## interstitial O at the asymmetric 22° grain boundary (10 -9 -1 7)/(5 -11 6 7) in hcp Ru, site ranked 2 of 136 from the most stable by a learned potential, 0.84 solute atoms per nm²
PBEsol results
remark: not checked against measurements
segregation energy E_seg, referenced to the lowest-energy site in bulk Ru (negative means segregation is favorable): -2.51 eV